First-principles data

According to DFT-HSE06, neutral As on the Ga site (As_Ga) (site 1 of 6) in InGa6P2As5 (Cm) (cell size N_atoms = 28) (remark: doubtful) has a calculated largest gap near E_F of 0.497 eV.
According to PBEsol+D3, substitutional Ga on the Si site (Ga_Si) in Sr2SiCN4 (C2/m) (sublattice concentration 1/4) has a calculated largest gap near E_F of 1.210 eV and a calculated energy gap between occupied and unoccupied states of 0.000 eV.